Calculated properties

α-cristobalite SiO2(101) with 4.9 single silanols per nm², band of the Si-O stretch of OH bonded to Si (mixed with the bend of OH bonded to Si; motion of the slab's own bonds; 5 modes per cell) at the reacting site after the step Ta-O-H* + HfCl4 → Ta-O-HfCl3* + HCl (earlier: TaCl5 binds at O-H and loses Cl as HCl, then H2O replaces the grafted group's Cl with OH, releasing HCl (four times)), 1.6 nm² cell by GGA-PBEsol (remark: such values missed their lab check in r2SCAN+rVV10; the product may have lower forms) => intensity-weighted band centre (harmonic) 923 cm⁻¹